Computed values

cubic Cu [No. 225], cleavage fracture on a (111) plane decorated with Ti_Cu substitutional defects, Γ_Ti = 4.52 nm⁻² (1 per 4 primitive 2D cells), cell charge q = 0, cleaved between atomic planes spaced by 2.06 Å by r2SCAN meta-GGA (remark: not checked against measurements) -> energy per unit cross-sectional area to cleave into two relaxed surfaces 3.05 J m⁻²
C54 TiSi2(001) / about 10 Å of melt-quenched TiN / C54 TiSi2(001) junction, mean of 3 small samples, listed from the bottom up, close-packed rows parallel, with a the shortest axis and c the longest by r2SCAN meta-GGA (remark: this method missed its lab check; a learned potential made the glass; the parted faces rebuild) -> relaxed work of separation at the weakest rigid cut 2.21 J m⁻²